DFT results

| crystal | symmetry | system | theory | spacing of the Cu-Cu neighbours stretched most by the load at 6.2% strain in tension [angstrom] | spacing of the Cu-Cu neighbours stretched most by the load at 7.5% strain in tension [angstrom] | spacing of the Cu-Cu neighbours stretched most by the load at 10% strain in tension [angstrom] |
|---|---|---|---|---|---|---|
| Cu | Fm-3m | periodically ordered alloy containing 1 Sc_Cu per 16 Cu lattice sites, neutral Im-3m Cu15Sc cell, [110] uniaxial tensile loading, all other stresses relaxed to zero | r²SCAN | 2.715 | 2.759 | 2.845 |